| Crystal | Symmetry | Method | Remark | Alloy formation enthalpy from the Pnma parent compounds CaF2 and CaCl2 [meV per atom] |
|---|---|---|---|---|
| Ca4Cl5F3 | Pm | WC | doubtful: the cell and its end members may not have kept one structure | 48.99 |
| Ca4ClF7 | Pm | WC | doubtful: the cell and its end members may not have kept one structure | 71.46 |